DFT results

crystal & space group & case & method & remark & result \\
\hline
ruthenium (10$\bar{1}$0) surface, bare before adsorption, with 1.1 × 10¹⁴ F atoms/cm² adsorbed & - & surface unit cell of 0.92 nm² & r²SCAN+rVV10 & r2SCAN+rVV10's magnetism here may be an artefact & Q$_{Bader}$ (mean) of added F bound to 2 Ru -0.66 e; mean F-Ru bond length for added F bonded to 2 Ru 2.112 Å \\
a-SiO$_2$ (4.1 OH/nm²) & - & band of the bend of OH bonded to Si (mixed with the Si-O stretch of OH bonded to Si; one mode per cell) at the reacting site after the step O-H* + (O)2Hf(NEtMe)2* → (O)3Hf(NEtMe)* + HNEtMe (earlier: Hf(NEtMe)4 binds at O-H and loses NEtMe as HNEtMe, then the grafted group loses NEtMe as HNEtMe to another O-H), 1.5 nm² supercell & PBEsol & not checked against measurements; one small patch, and a learned potential made the glass; the product may have lower forms & out-of-plane IR intensity per cell 24 km/mol \\
the aqueous cleavage of the Si-N bond of Si(NH2)3-NH2 (a cluster model of silicon nitride) by F⁻ & - & 1 further explicit water, etchant at 1 mol/L, associative path & LC-ωPBE-D3(BJ)/SMD//B3LYP-D4 & this method missed its lab check; with so few waters the separated reactants lie too high, so the etchant seems too reactive & product-complex free energy at 25 °C, referenced to the free reactants -6.4 kJ/mol \\
bare Si$_{0.5}$Ge$_{0.5}$(100) in the p(2×2) buckled-dimer reconstruction & - & N atom (bonded to 2 C and Si, and to Si of the surface) of intact adsorbed SiMe2(NMe2)2, coverage = 0.82/nm2 & PBEsol ΔSCF on r²SCAN+rVV10 geometries & not checked against measurements; one random arrangement of the alloy; at best metastable, as a reacted form is lower & N 1s core-electron binding energy shift (ΔCEBE) from N with 2 C and one Si as bonded neighbors in an isolated Me2Si(NMe2)2 molecule 1.33 eV \\
clean Mo(110) surface & - & gain peak (mostly the symmetric C-H stretch of CH2 bonded to C and Ru) in the infrared difference spectrum (after less before, reacting groups only, field normal to the surface, 20 cm-1 line width) of the step Ru(dmbd)(CO)3 → Ru(dmbd)(CO)2* + CO* (dmbd = 2,3-dimethylbutadiene), 1.1 nm² supercell & r²SCAN+rVV10 & such values missed their lab check in r2SCAN+rVV10; the product may have lower forms & ω$_{harm}$ 3110 cm⁻¹ \\
bilayer of a-HfO$_2$ on top of a-InGaZnO$_4$ & - & O atom (bonded to 3 Hf at 2.00 to 2.21 Å; 1.8 Å from the defect's centre; 1.8 Å into the amorphous HfO2 from the interface) at an O vacancy (charge +2; 1.8 Å into the amorphous HfO2 from the interface) in a stack & HSE06 ΔSCF & atoms' shifts narrowly missed their lab check; one small model of the interface & O 1s BE shift (reference: mean peak position inside the amorphous HfO$_2$, defect absent) 1.07 eV \\
hydroxylated MgO(111) with 13.1 bridging OH groups per nm² & - & band of the symmetric N-C stretch of CH3 bonded to N (3 modes per cell) at the reacting site after the step O-H* + Hf(NMe2)4 → O-Hf(NMe2)3* + HNMe2, 0.9 nm² supercell & r²SCAN+rVV10 & such values missed their lab check in r2SCAN+rVV10; the product may have lower forms & intensity-weighted mean harmonic frequency 962 cm⁻¹; harmonic wavenumber after deuteration (H → D) 831 cm⁻¹ \\
Si$_3$N$_4$ & P31c, No. 159 & α-Si$_3$N$_4$-type, tension along [2$\bar{1}$$\bar{1}$0] under uniaxial stress & r2SCAN & - & length of the most stretched Si–N bond at 12.5% tensile strain 1.866 Å; length of the most stretched Si–N bond at 15% tensile strain 1.906 Å; length of the most stretched Si–N bond at 17.5% tensile strain 1.959 Å; length of the most stretched Si–N bond at 18.4% tensile strain 2.000 Å; length of the most stretched Si–N bond at 18.8% tensile strain 2.027 Å; length of the most stretched Si–N bond at 19.1% tensile strain 2.056 Å \\